Simulation summary

crystal & symmetry & system & theory & remark & result \\
\hline
CsRbLi2Cd2Te4 & C222 & - & MS-PBEl & - & E$_{form}$ -0.93 eV/atom \\
tetragonal PdCs$_3$H$_5$ & P4/mbm & neutral point defect V$_{\mathrm{H}}$ (6-fold site), 36-atom cell & r2SCAN50 & - & theoretical largest gap near E$_F$ 3.135 eV; theoretical gap between the highest occupied and lowest unoccupied levels 2.416 eV; net spin magnetisation per cell 1 μB; largest single-site spin moment (m$_{max}$) 0.022 μB \\
Sc5Si2Te & Fmmm & Se substituting for Te, 1 in 4 & GGA-PBEsol & - & substitution energy E$_{sub}$ -0.34 eV \\
La3Pd2CuAl3 & P31m & Gd substituting for La, 1 in 9 & GGA-PBEsol & - & DOS near E$_F$ (about ±0.4 eV) 0.562 states/eV per atom; spin polarization near the Fermi level -1.96 %; net spin magnetisation per cell 7.062 μB; largest single-site spin moment (m$_{max}$) 7.001 μB \\
ZrCu2Sn & P63/mmc & - & HSE & - & DOS near E$_F$ (about ±0.4 eV) 0.192 states/eV per atom \\
tetragonal InZn$_2$La$_2$ & P4/mbm & neutral point defect La$_{\mathrm{i}}$, 30-atom cell & r2SCAN+D3(BJ)+SOC & - & DOS near E$_F$ (about ±0.4 eV) 0.736 states/eV per atom \\
monoclinic Au$_3$CuAg$_2$I$_8$ & C2 & - & HSE & - & DOS near E$_F$ (about ±0.4 eV) 0.548 states/eV per atom \\
ScIrBi & F-43m & - & PET-OMAD-S (machine-learned potential) & - & softest optical mode frequency at q = 0 (negative if unstable) 125.5 cm-1 \\
tetragonal In$_4$Ag & I4/m & (100)-oriented surface, 10.3 Å film & PET-OMAD-S (machine-learned potential) & - & surface energy γ 0.54 J/m^2 \\
Sc4SSe5 & C2/m & Br substituting for Se (site 1 of 3), 1 in 15 & HSE & - & substitution energy E$_{sub}$ -0.02 eV \\
RuH & Fm-3m & (001) surface, 11.9 Å film & GGA-PBEsol & - & DOS near E$_F$ (about ±0.2 eV) 0.614 states/eV per atom \\
orthorhombic Ni$_2$PtCo$_3$Mn$_2$ & Cmmm & - & vdW-DF-cx & - & DOS near E$_F$ (about ±0.4 eV) 1.530 states/eV per atom; spin polarization near the Fermi level -3.71 %; largest single-site spin moment (m$_{max}$) 3.022 μB \\
monoclinic Ni$_4$Pt$_4$Ge$_5$Si$_3$ & Cm & neutral point defect Pt$_{\mathrm{Ge}}$ (site 1 of 4), 32-atom cell & mBEEF & - & DOS near E$_F$ (about ±0.4 eV) 0.332 states/eV per atom \\
Cd3S2Se & Fdd2 & Te substituting for Se, 1 in 4 & HSE & - & theoretical largest gap near E$_F$ 1.718 eV; theoretical gap between the highest occupied and lowest unoccupied levels 1.718 eV \\
hexagonal Ga$_2$Au$_3$Ba & P6/mmm & point defect Pt$_{\mathrm{Au}}$, 1 in 18 & r2SCAN+SOC & doubtful: it includes the strain energy of another functional's geometry & substitution energy E$_{sub}$ -0.56 eV \\
karrooite (MgTi2O5) & Cmcm & Ru substituting for Ti, 1 in 12 & HSE & doubtful: two programs disagree under PBEsol & largest single-site spin moment (m$_{max}$) 1.236 μB \\
orthorhombic BiIn & Pmmn & - & GGA-PBEsol & - & unit-cell parameter a 3.290 Å; lattice parameter b 5.668 Å; c 6.220 Å; mass per unit volume 9.271 g cm⁻³; avg. NN distance r$_{NN}$ 3.108 Å; shortest nearest-neighbor distance 3.108 Å \\
orthorhombic PtPu$_2$ & Pnma & (001)-oriented surface, 9.2 Å film & optPBE-vdW & doubtful: it includes the strain energy of another functional's geometry & surface energy γ 1.15 J/m^2 \\
monoclinic AlIn$_5$As$_2$P$_2$Sb$_2$ & Pm & - & HSE & doubtful: it includes the strain energy of another functional's geometry & In$_5$AlP$_4$Sb$_2$–In$_5$AlAs$_4$Sb$_2$ mixing energy (Pm endmembers as reference) 2.184 meV per atom \\
monoclinic CrLaOSe$_2$ & C2/m & (010)-oriented surface, 5.8 Å film & r²SCAN & - & net magnetic moment μ 0.73 μB/atom \\
MgZn2-type Na$_2$K & - & - & AM05 & - & DOS near E$_F$ (about ±0.4 eV) 0.590 states/eV per atom \\
trigonal CoRhSrO$_6$ & P312 & neutral point defect Sr$_{\mathrm{i}}$, 27-atom cell & r²SCAN & - & largest atomic shift in the host crystal 0.418 Å \\
tetragonal Zn$_2$BaSb$_2$ & P4/nmm & (100)-oriented surface, 5.0 Å film & HSE & doubtful: it includes the strain energy of another functional's geometry & surface energy γ 0.39 J/m^2 \\
hexagonal CoTa & P6$_3$/mmc & - & GGA-PBEsol & - & E$_{form}$ -0.25 eV/atom \\
monoclinic CuNiLi$_2$O$_4$ & P2/m & point defect Co$_{\mathrm{Ni}}$, 1 in 4 & GGA-PBEsol & - & DOS near E$_F$ (about ±0.4 eV) 0.271 states/eV per atom; spin polarization near the Fermi level -20.18 %; net spin magnetisation per cell 0.776 μB; largest single-site spin moment (m$_{max}$) 0.482 μB \\
Ga3Al3P4As2 & Cm & neutral P vacancy (site 2 of 4), 36-atom cell, from the pure elements & LDA & doubtful: it includes the strain energy of another functional's geometry & formation energy 3.99 eV \\
MgZn2Te3 & I-4m2 & - & r²SCAN & - & cell volume per atom 30.3 Å3/atom \\
orthorhombic CuPdHf$_4$ & Cmmm & - & r2SCAN+rVV10 & - & DOS near E$_F$ (about ±0.4 eV) 0.598 states/eV per atom \\
tetragonal CuNiLaSi$_2$ & I-4m2 & - & r²SCAN & - & theoretical VBM–CBM gap 0.00 eV \\
MgZrRh & Pnma & (001) surface, 16.3 Å film & r2SCAN-L & - & DOS near E$_F$ (about ±0.2 eV) 0.707 states/eV per atom \\
monoclinic Cr$_5$W & C2/m & (100)-oriented surface, 8.6 Å film & PET-OMat-S (machine-learned potential) & - & surface energy γ 3.20 J/m^2 \\
Y2CI2 & P-3m1 & sheet, 2 layers & SevenNet-l3i5+D3(BJ) (machine-learned potential) & - & cleavage energy E$_{cl}$ 0.33 J/m^2 \\